Simulation summary

We ran DFT (PBEsol) on CaRhBr6 [R-3] and found that its atomic volume is 27.0 Å^3/atom.

We ran WC on Cd2BiSbO6 [R-3] and found that its computed smallest valence-to-conduction band gap at the same k-point is 2.604 eV.

When Cu2SnTe3 [P21/m] is calculated with rev-vdW-DF2, the atomic volume is 26.4 Å^3/atom.

We ran B1WC on Cs2MnF5 [P4/mmm] (+1.5% (001) biaxial strain, out-of-plane dimension fixed) (remark: not the ground state; doubtful) and found that its computed band gap is 2.64 eV.